{"formula": "rutile cell of 8 TiO2 formula units with 2 Ti replaced with La and 1 O atom removed", "case": "lowest arrangement found, (001) film at +2% biaxial strain, space group P1, the ideal rutile cell's axes a ≤ b", "xc": "r2SCAN+rVV10", "remark": "this method missed its lab check; the rutile cell is partly reconstructed; r2SCAN+rVV10 missed a lab check of how strain shifts anatase's soft mode; undoped rutile TiO2 comes out much too soft", "frequency of the a-polarised soft phonon [cm⁻¹]": 206, "frequency of the b-polarised soft phonon [cm⁻¹]": 148, "soft-mode frequency ωs in the c direction [cm⁻¹]": 131, "proportion of the ionic dielectric response along a arising from the soft phonon": 0.11, "Δε_soft/ε_ion along b": 0.11, "relative contribution of the soft mode to the lattice dielectric constant along c": 0.11}
{"formula": "perovskite SrTiO3 with 1 Ti replaced by Hf in a supercell of 4 formula units", "case": "(111) film at -2% biaxial strain, space group P1, pseudocubic axes a ≤ b ≤ c", "xc": "DFT-LDA", "remark": "the same calculation in r2SCAN+rVV10 missed its lab check; for one orientation of the dopants; the cell is polar, so this may be a frozen ferroelectric's response; r2SCAN+rVV10 missed a lab check of how strain shifts anatase's soft mode; omits the quantum motion that keeps real SrTiO3 non-polar", "frequency of the a-polarised soft phonon [cm⁻¹]": 69, "frequency of the b-polarised soft phonon [cm⁻¹]": 81, "soft-mode frequency ωs in the c direction [cm⁻¹]": 112, "proportion of the ionic dielectric response along a arising from the soft phonon": 0.12, "Δε_soft/ε_ion along b": 0.27, "relative contribution of the soft mode to the lattice dielectric constant along c": 0.16}